First-principles data

(010) HfNb4C3NH surface in Cm by PBEsol → work function 3.49 eV
CoWN2 in P63/mmc by r2SCAN → largest atomic moment 2.27 μB, magnetisation 0.00 T, size of the spin polarisation at Fermi level 0.00 %, lead of parallel spins over the best other order -71 meV per magnetic atom
lanthanum orthotantalate (LaTaO4) in P2/c by evGW0 from r2SCAN → least direct gap by evGW0 6.94 eV
RbAlAs2S5 in P1 by r2SCAN → net magnetic moment 0.00 μB per atom
Y3PuGe3 in R3c by r2SCAN → density 6.92 g/cm³, energy above competing phases 27 meV/atom, cohesive energy 4.80 eV/atom, states at Fermi level 0.11 per eV per atom
LaTeF in P63/mmc by r2SCAN+rVV10 → bulk modulus 76 GPa
Ba8MgMn2Pd8Zn in P2/m by r2SCAN+rVV10 → net magnetic moment 0.00 μB per atom
RaAc11Sb4Te8 in P-3m1 by r2SCAN+rVV10 → formation energy -1.73 eV per atom